Calculated properties

According to r2SCAN on HSE06 geometries, O on N's site next to a vacancy of N in BN (F-43m) (charge +1, spin 1/2, about Cs symmetry, nucleus: B with 4 N at 1.54 to 1.57 Å, 3.92 Å from the atom with the most spin, mean of 2 alike) (remark: this charge is never the stable one) has an e²qQ/h for ¹¹B of -0.07 MHz and a spin-up minus spin-down electron count in the atom's Voronoi cell of 0.010 electrons.